Computed values

The band of the bend of NH bonded to two Si (the lower in wavenumber of 2 such; one mode per cell) at the reacting site before the step N-HfCl(NH2)2* + NH3 → N-Hf(NH2)3* + HCl (earlier: HfCl4 binds at N-H and loses Cl as HCl, then NH3 replaces the grafted group's Cl with NH2, releasing HCl (twice)) on β-Si3N4(0001) covered with NH2 (6.0 nm⁻²) and NH (6.0 nm⁻²) (1.5 nm² cell) was studied in rev-vdW-DF2 (remark: not checked against measurements; less sure, as it couples to atoms that were held), where its IR band intensity per simulation cell (electric field along the surface normal) equals 3.1 km/mol.
Hf on Al's site next to Li on Al's site in wurtzite AlN in P63mc (charge +1, spin 1, about Cs symmetry, nucleus: Al with 4 N at 1.87 to 1.89 Å, 1.89 Å from the atom with the most spin, mean of 2 alike, the lower in isotropic coupling's size of 2 such) was studied in DD-PBE0 on HSE06 geometries (remark: the isotropic part lacks core polarization), where its isotropic hyperfine parameter a for ²⁷Al equals -13.7 MHz and its ²⁷Al dipolar hyperfine coupling b (A_∥ = a_iso + 2b) equals 0.59 MHz.
perovskite-type SrZrO3 in which magnesium replaces 1 of the zirconium atoms and lanthanum replaces 2 of the strontium atoms in 8 formula units (lowest arrangement found, stress-free, space group P1, pseudocubic axes a ≤ b ≤ c) was studied in GGA-PBEsol (remark: not checked against measurements), where its unit-cell edge length a equals 4.070 angstrom, its b-axis lattice constant equals 4.078 angstrom, its unit cell parameter c equals 4.078 angstrom, its volume per formula unit equals 67.66 Å3, its average M–X–M angle between connected octahedra equals 153.1 ° and its largest departure of a unit-cell angle from 90° equals 0.8 °.
Within PBE0-D3(BJ)/SMD//B3LYP-D4, the aqueous cleavage of the Si-O bond of Si-OH at a corner of the cube Si8O12, whose other corners bear H (a cluster model of SiO2) by HF (3 further explicit waters, etchant at 1 mol/L, an alternative to the lowest path found, associative path) (remark: this method missed its lab check) is found to have a ΔG‡ at 25 °C (maximum rise in G from the reactants or any prior minimum) of 67.0 kJ mol⁻¹.